formula  case  method  remark  result
CHCHCCHCC on the (100) surface of iridium  -  r2SCAN+rVV10//rev-vdW-DF2  the same calculation in rev-vdW-DF2 missed its lab check  formation energy w.r.t. CH4(g) + H2(g) 5.75 eV
V_Ga close to the coherent Al0.5Ga0.5N/GaN(0001) heterointerface, Al0.5Ga0.5N strained to GaN  3.5 Å into the Al0.5Ga0.5N from interface 2, the N face, (000-1), of GaN against Al0.5Ga0.5N, at a site bonded to 4 N, Fermi level at the VBM of GaN, against α-Ga  hybrid DFT (HSE06)  one site in one model; a broken-symmetry spin state; a hybrid's energy for a metal is a doubtful reference; not checked against measurements  formation energy of the +1 charge state 7.31 eV
CH3CHOH on CO-precovered Mo(110) (10.7 CO/nm²)  in-plane cell area 1.12 nm²  r2SCAN+rVV10//rev-vdW-DF2  the same calculation in rev-vdW-DF2 missed its lab check on clean surfaces; includes a transfer of charge that depends on the cell, and is probably overstated  ΔE_f (vs. CH4(g), H2O(g), H2(g)) 1.86 eV
atomic O adsorbed on Ru(10-15) precovered with 1.8 ethylbenzene per nm²  1.69 nm² cell, PhEt: ethylbenzene  RPBE//rev-vdW-DF2  the same calculation in rev-vdW-DF2 missed its lab check on clean surfaces  formation energy w.r.t. H2O(g) + H2(g) -0.69 eV
SiH3SiH2SiH2 adsorbed on Si-terminated tetragonal WSi2(112) precovered with 14.5 Si per nm²  1.24 nm² cell  rev-vdW-DF2  this method missed its lab check on clean surfaces; an adsorbed state may be short-lived; the search may have missed a lower arrangement of the layer  formation energy w.r.t. SiH4(g) + H2(g) -1.13 eV; coverage-induced change in adsorption energy from the clean surface (positive if weaker) -0.06 eV
missing Se atom near the interface between an amorphous Al2O3 overlayer and monolayer WSe2  1.5 Å into the monolayer WSe2 from interface 2, at a site bonded to 3 W, Fermi level at the VBM of monolayer WSe2, against trigonal Se  HISS  one site in one model; not converged with the cell's size; not checked against measurements  formation energy of the -2 charge state 6.13 eV
one Cl atom replacing one O atom in amorphous In-Zn oxide (In:Zn atomic ratio 1:5)  in place of an O atom that had three In neighbors at 2.04, 2.08 and 2.13 Å, Fermi level at the bottom of the conduction band, with 1/2 Cl2 and 1/2 O2 as references  HISS  a learned potential made the glass; not checked against measurements; one site in one model  energy required to form the defect in charge state +1 1.30 eV
O at an interstitial site in amorphous In-Ga oxide (In:Ga = 2:1 at. ratio)  at a site where it rests at charge 0 as a peroxide ion, with O bonded to In at 2.18 Å, In at 2.23 Å, In at 2.26 Å, and O bonded to In at 2.17 Å, In at 2.43 Å, In at 2.56 Å, Fermi level at the conduction band minimum, against ½O2  HSE06 (relaxed in HSE06)  a learned potential made the glass; not checked against measurements, and a related check on crystals missed; one site in one model  energy required to form the defect in charge state -2 -0.95 eV
atomic N adsorbed on Rh(111) precovered with 6.0 Cl per nm²  1.01 nm² cell  RPBE//rev-vdW-DF2  the same calculation in rev-vdW-DF2 missed its lab check on clean surfaces  formation energy w.r.t. NH3(g) + H2(g) 1.35 eV; coverage-induced change in adsorption energy from the clean surface (positive if weaker) 0.58 eV
H interstitial in amorphous In-Hf-Zn-O (In:Hf:Zn = 3:1:2)  mean across sites, E_F at CBM, reservoir ½H2  hybrid DFT (HSE06)  a learned potential made the glass; not checked against measurements; some of its traps are shallow in r2SCAN, and may ionise in a larger cell  energy required to form the defect in charge state -1 0.37 eV
Si vacancy near the interface between SiO2 and relaxed Si0.75Ge0.25(001)  1.2 Å into the Si0.75Ge0.25 from interface 1, at a site bonded to 1 Ge + 1 O + 2 Si, Fermi level at the VBM of Si0.75Ge0.25, against Si  hybrid DFT (HSE06)  one site in one model; includes a wider rearrangement of the stack; the carrier is trapped on other atoms nearby; its rebonding leaves an atom further out short of a bond; not checked against measurements  formation energy of the +1 charge state 2.66 eV
O interstitial in amorphous In-Ga-Zn-O (In:Ga:Zn = 3:1:2)  at a site where it rests at charge 0 as a peroxide ion, with O bonded to Ga at 1.86 Å, In at 2.27 Å, and O bonded to Zn at 2.02 Å, In at 2.32 Å, Fermi level at the conduction band minimum, against ½O2  DFT (r2SCAN)  a learned potential made the glass; not checked against measurements, and a related check on crystals missed; one site in one model  energy required to form the defect in charge state -2 -0.39 eV